[r2SCAN] amorphous InGaZnO4 of low density (5.24 g/cm³), Ga atom (neighbours O at 1.81, 1.82, 1.87 and 1.92 Å; nearest metal Zn at 2.88 Å; 4.72 Å from the defect) at an O vacancy (charge +1; the missing O was bonded to 1 In, 1 Ga and 1 Zn; nearest metals In at 2.3 Å, Zn at 2.6 Å, Zn at 2.8 Å, Ga at 2.9 Å and In at 3.1 Å) (remark: a learned potential made the glass; it may ionize in a larger cell; this form is never the stable one in HSE06): net s spin on the atom (in its PAW sphere) = 0.005 electrons, net p spin on the atom (in its PAW sphere) = 0.004 electrons, net d spin on the atom (in its PAW sphere) = 0.001 electrons